According to r2SCAN+U, a (-211)-oriented triclinic Mg8Ni3Mn2O13 surface (P1) has a γ_surf of 1.03 J m-2.
At the r²SCAN level, a (0001)-oriented trigonal Sr3Mg2CdZn3Sb6 surface (P3m1) shows a γ_surf of 0.34 J m-2.
According to r2SCAN+rVV10, the (20-21) surface of TiV2 (P-3m1) has a γ_surf of 2.32 J m-2.
At the r²SCAN level, a (101)-oriented tetragonal Na3BeF5 surface (I4/mcm) shows a γ_surf of 0.47 J m-2.
According to r2SCAN+rVV10, a (210)-oriented cubic KNdTi2O6 surface (Fm-3m) (remark: perhaps lowered by a distortion) has a γ_surf of 1.37 J m-2.
At the r²SCAN level, a (21-31)-oriented rhombohedral ZnBeSiO4 surface (R3) shows a γ_surf of 1.28 J m-2.
At the GGA-PBEsol level, a (201)-oriented monoclinic Zr2Tc2C3 surface (C2/m) shows a γ_surf of 2.44 J m-2.
According to r2SCAN+rVV10, the (12-32) surface of SnTe (R3m) has a γ_surf of 0.40 J m-2.
According to r²SCAN, a (010)-oriented orthorhombic Zr3Se4 surface (Cmmm) (remark: perhaps lowered by a distortion) has a γ_surf of 0.47 J m-2.
At the r²SCAN level, the (10-11) surface of LaIr3SiB (P-6m2) shows a γ_surf of 1.50 J m-2.
According to r2SCAN+rVV10, the (102) surface of BaCuSbF (P4/nmm) has a γ_surf of 0.61 J m-2.
At the r²SCAN level, a (001)-oriented tetragonal Sr5Pd4S surface (P-4m2) shows a γ_surf of 0.38 J m-2.
At the r²SCAN level, the (010) surface of GdBiCr2O6 (Pmn21) shows a γ_surf of 1.20 J m-2.
According to r²SCAN, a (02-21)-oriented trigonal TaNb2Mo3 surface (P-3m1) has a γ_surf of 3.13 J m-2.
At the r²SCAN level, the (11-20) surface of CoNi2Be3 (P-3m1) (no spin) shows a γ_surf of 2.92 J m-2.
According to r²SCAN, the (110) surface of Ta3B2 (P4/mbm) has a γ_surf of 3.57 J m-2.